the eighth intermediate in the aqueous cleavage of the Si-O bond of Si(NH2)2(OH)-OSiH3 (a cluster model of silicon oxynitride) by water (helped by H3PO4), 3 further explicit waters, etchant at 1 mol/L, associative path; at this point: adduct / ωB97M-V/SMD//B3LYP-D4 / WBI of the Si–O bond to the leaving group: 0.38 / IAO net charge q(Si) of the central atom: 1.80 e / IAO charge q(O) of the leaving atom: -0.84 e
(101) surface of α-cristobalite SiO2 bearing 2.4 trimethylsiloxy and 2.4 OH groups per square nanometer, surface C atom (bonded to 3 H, and to C of the adsorbate; 1.4 Å below the adsorbate-free surface's top heavy atom) beside reacted HCOOH (turned into C2H5O2 (with CH3 from the slab, on Si)), surface coverage 0.61 nm⁻² / HSE06 ΔSCF on r2SCAN+rVV10 geometries (remark: its lab check passed, but had no case like this; one of several forms of this termination; other products may be lower) / carbon 1s ionisation energy referred to the adsorbate-free surface's vacuum level after calibration against a single measured line: 289.46 eV
perovskite (SrTiO3)_8 cell with 1 O missing and Zn occupying 1 of the Ti positions, stress-free P1 cell, most stable ordering found, pseudocubic frame with a ≤ b ≤ c, single-domain state at 0 K, strain held fixed / r2SCAN+rVV10 with PBEsol's Born charges and ε∞ (remark: this method missed its lab check; a very soft mode makes the permittivity uncertain along one axis; functionals disagree over twofold along one direction; the cell is polar, so this may be a frozen ferroelectric's response; its symmetry isn't settled; omits the quantum motion that keeps real SrTiO3 non-polar) / average static dielectric constant: 406 / zero-frequency relative permittivity along a: 186 / static dielectric constant along b: 198 / static relative permittivity along the c axis: 830
LuNiAl (P-62m), at the r2SCAN equilibrium geometry / r2SCAN + spin-orbit coupling + Boltzmann transport with a constant mean free path (remark: not checked against measurements) / transverse ordinary magnetoresistance Δρ/ρ0 (three-axis mean, B × mean free path = 100 T·nm): 2.4 % / transverse ordinary magnetoresistance Δρ/ρ0 (three-axis mean, B × mean free path = 1000 T·nm): 54 % / three-axis-averaged longitudinal orbital magnetoresistance at Bλ = 100 T·nm: 1.2 % / three-axis-averaged longitudinal orbital magnetoresistance at Bλ = 1000 T·nm: 25 %
a free-standing (100) film of 6 cation layers cut from θ (C2/m) Al2O3, indexed on a 11.8 × 2.9 × 5.6 Å cell, at +2% biaxial strain, bare / one-shot HSE06 on r2SCAN+rVV10 orbitals and geometries (remark: not checked against measurements; the k-mesh can miss a band edge) / ionization energy averaged over both surfaces: 7.87 eV / electron affinity averaged over both surfaces: 1.96 eV / calculated electronic band gap (counting any surface states): 5.91 eV
surface reaction SiCl3I* → SiCl2I* + Cl* on the Si-terminated MnP-type RhSi(011) surface (axes b < a < c) / harmonic transition-state theory on r2SCAN+rVV10//rev-vdW-DF2 (remark: the same calculation in rev-vdW-DF2 missed its lab check on barriers; further bonds break past the saddle) / 200 °C forward rate constant, log10(k/s⁻¹): 8.1 / 300 °C forward rate constant, log10(k/s⁻¹): 8.9 / 400 °C forward rate constant, log10(k/s⁻¹): 9.5 / log10 of the reverse rate coefficient in s⁻¹ per surface site at 300 °C, for unit coverages of the reacting species: -4.8 / log10 of the reactive sticking coefficient at 300 °C: -1.9
aqueous-phase [W(OH)3(H2O)3]+, distorted octahedral, triplet / B3LYP-D4/C-PCM with no outer waters / length of the O–H bond to the most positive H atom: 0.974 Å / vibrational zero-point energy: 299.5 kJ mol⁻¹ / CN(W): 6
wurtzite-type AlN with magnesium substituted on 25% and tantalum on 12.5% of the cation sites, (0001) film, in-plane biaxial strain -2%, a single quasi-random Al30Mg12Ta6N48 configuration / HSE06 on r2SCAN+rVV10 geometries (remark: this method missed its lab check) / calculated electronic band gap (counting any defect levels): 2.65 eV
aqueous [Ru(C5H10NO2S)(H2O)3]²⁺, octahedral, doublet, ligand bound by 1 amine N, 1 carboxyl O and 1 thioether S; ligand, in any protonation state: L-methioninate / B3LYP-D4/C-PCM with no outer waters / bond distance between the ruthenium centre and the carboxyl O donor atom: 1.974 Å / bond distance between the ruthenium centre and the ligand's amine N atom: 2.074 Å / bond length from Ru to the ligand's thioether S: 2.332 Å / shortest Ru–O(water) distance: 2.076 Å / Ru–H2O bond length (max): 2.144 Å
low-density amorphous structure of InGaZnO4 at 4.75 grams per cubic centimetre, O atom (neighbours Ga at 1.83 Å (which has 4 O), Zn at 1.90 Å (4 O), Ga at 1.96 Å (3 O); 2.8 Å from the defect) at interstitial H (charge -1; as H on metal; nearest metals Ga at 1.5 Å, Ga at 3.6 Å, Ga at 3.6 Å and Zn at 3.9 Å) / HSE06 on r2SCAN geometries (remark: such values missed their lab check; a learned potential made the glass; usually not the lowest form at this charge) / ¹⁷O C_Q: 5.93 MHz / asymmetry parameter of the nuclear quadrupole interaction: 0.46
amorphous In-Zn-O with In:Zn = 1:5, In atom (bonded to 5 O; 2.84 Å from the defect) at interstitial H (charge -1; as H on metal; nearest metals Zn at 1.6 Å, Zn at 1.7 Å, Zn at 2.7 Å, Zn at 2.8 Å and In at 2.8 Å) / HSE06 on r2SCAN geometries (remark: such values missed their lab check, which had only other elements; a learned potential made the glass; usually not the lowest form at this charge) / C_Q (e²qQ/h) of ¹¹⁵In: -121 MHz
CH3CHCH2(ads) → CH3CHCH(ads) + H(ads) on HfN(100) with mixed Hf/N termination / optB88-vdW//rev-vdW-DF2 (remark: not checked against measurements; the program warned about an electronic state) / reaction energy for separately adsorbed reactants and products: 0.11 eV
pseudomorphic Re on Nb(100) / RPBE (remark: the same calculation in r2SCAN+rVV10 missed its lab check on wetting) / ΔE per atom for adding monolayer 1 from unstrained bulk metal (< 0 for wetting): 0.40 eV / layer 2 addition energy per atom, relative to the equilibrium bulk metal: 0.32 eV / layer 3 addition energy per atom, relative to the equilibrium bulk metal: 0.17 eV / surface energy change Δγ at 1 ML, with the film metal referenced to its bulk: 0.58 J m-2 / per-atom atomization energy of the first adsorbed monolayer, to free atoms and the bare substrate: 6.64 eV / energy cost per atom of placing the first monolayer in the second layer, with the substrate's top layer above it: -0.72 eV
an adatom of Sn on free-standing monolayer GaS / rev-vdW-DF2 (remark: such values missed their lab check) / (2+/1+) double donor level above the valence band: 0.05 eV / (2+/1+) double donor level below the conduction band: 2.38 eV / (+2/+1) charge transition level relative to the vacuum level: -6.40 eV / (1+/0) donor level above the valence band: 1.46 eV / (1+/0) donor level below the conduction band: 0.96 eV / (+1/0) charge transition level relative to the vacuum level: -4.98 eV
surface-hydroxylated m-HfO2(-111) (2.3 OH_t and 2.3 OH_br per nm²), N atom (in C4H12NSi; bonded to 2 C and Si, and to Hf of the surface) of the adsorbed product of the step O-H* + SiMe2(NMe2)2 → O-SiMe2(NMe2)* + HNMe2, surface coverage 0.76 nm⁻² / PBEsol ΔSCF on r2SCAN+rVV10 geometries (remark: not checked against measurements; the product may have lower forms) / nitrogen 1s core-level shift (CLS) vs. the N atom with 2 C and one Si as nearest neighbours in the free SiMe2(NMe2)2 molecule: 0.29 eV
CCCHO_ads on molybdenum (321) / optB88-vdW//rev-vdW-DF2 (remark: the same calculation in rev-vdW-DF2 missed its lab check) / formation energy relative to CH4(g), H2O(g) and H2(g): 1.97 eV